Simulation summary

When CuAg3V4O12 in Immm is calculated with DFT-r2SCAN (remark: doubtful: the average over energy may be far from the value at the Fermi level itself, and can even change the other way), the density of states within about 0.4 eV of the Fermi level is 0.336 states/eV per atom.
We ran HISS on CoV11 in No. 71 (+2.4% strain along the [001] axis, no transverse cell relaxation) and found that its density of states within about 0.4 eV of the Fermi level is 0.972 states/eV per atom.